C2H2 on Si-terminated tetragonal MoSi2(112) with 7.3 preadsorbed Si atoms/nm² (periodic surface cell of 1.24 square nanometres) was studied in rev-vdW-DF2 (remark: the surface itself rearranges; the layer rearranges into a lower form than its reference; the search may have missed a lower arrangement of the layer), where its shortest bond from adsorbate C to surface Si equals 1.87 Å, its C-H bond length within the adsorbate equals 1.10 Å and its C-C bond length within the adsorbate equals 1.35 Å.

cyclo[C(CHCH3)CHCHCHCH] adsorbed on Si-terminated CoSi2(111) precovered with 16.1 Si per nm² (1.49 nm² cell) was studied in rev-vdW-DF2, where its shortest bond from adsorbate C to surface Si equals 1.96 Å and its longest C-C bond length within the adsorbate equals 1.53 Å.

Within RPBE, CF on bare NiSi(010), Miller indices referred to the Pnma cell with b as the short axis (adsorbed without dissociation, 0.89/nm²) (remark: the thin slab distorts; the surface is metastable, as it has a lower form; a bond of the surface opens) is found to have a shortest bond from adsorbate C to surface Si of 1.89 Å.